Computed values

ωB97M-V//ωB97X-D3(BJ) predicts that the gas-phase formation of WO(CH3)Cl3 and Ga(CH3)2Cl from WOCl4 and Ga(CH3)3 via ligand exchange has an Eckart-barrier tunneling enhancement factor at the highest saddle point at 100 °C of 1, an Eckart-barrier tunneling enhancement factor at the highest saddle point at 200 °C of 1, an Eckart-barrier tunneling enhancement factor at the highest saddle point at 300 °C of 1 and an Eckart-barrier tunneling enhancement factor at the highest saddle point at 400 °C of 1. ωB97M-V//ωB97X-D3(BJ) gives the homogeneous gas-phase protolytic reaction between SnCl4 and CH3SH producing Sn(CH3S)Cl3 and HCl an Eckart-barrier tunneling enhancement factor at the highest saddle point at 100 °C of 1.5, an Eckart-barrier tunneling enhancement factor at the highest saddle point at 200 °C of 1.3, an Eckart-barrier tunneling enhancement factor at the highest saddle point at 300 °C of 1.2 and an Eckart-barrier tunneling enhancement factor at the highest saddle point at 400 °C of 1.1. ωB97M-V//ωB97X-D3(BJ) gives the gas-phase ligand exchange Pt(CH3)3Cp + AlCl3 → Pt(CH3)2CpCl + Al(CH3)Cl2 an Eckart-barrier tunneling enhancement factor at the highest saddle point at 100 °C of 1, an Eckart-barrier tunneling enhancement factor at the highest saddle point at 200 °C of 1, an Eckart-barrier tunneling enhancement factor at the highest saddle point at 300 °C of 1 and an Eckart-barrier tunneling enhancement factor at the highest saddle point at 400 °C of 1. ωB97M-V//ωB97X-D3(BJ) predicts that the gas-phase protolysis Ir(acac)(CO)2 + HBr → IrBr(CO)2 + Hacac (Hacac: acetylacetone (enol), acac: acetylacetonate) has an Eckart-barrier tunneling enhancement factor at the highest saddle point at 100 °C of 1, an Eckart-barrier tunneling enhancement factor at the highest saddle point at 200 °C of 1, an Eckart-barrier tunneling enhancement factor at the highest saddle point at 300 °C of 1 and an Eckart-barrier tunneling enhancement factor at the highest saddle point at 400 °C of 1.